## In2AlN3 in Cmc21
r²SCAN results
calculated electronic band gap: 1.39 eV

## ordered Sn0.25Si0.75O2 in C2, +1% biaxial strain in the (001) plane
GGA-PBE results
calculated electronic band gap: 3.43 eV

## trirutile Ta2VO6, spins ferromagnetic
GGA-PBEsol results
formation enthalpy: -2.72 eV per atom

## TiOBr, 2D sheet
GGA-PBEsol results
average DOS within approximately ±0.2 eV of the Fermi level: 0.518 states/eV per atom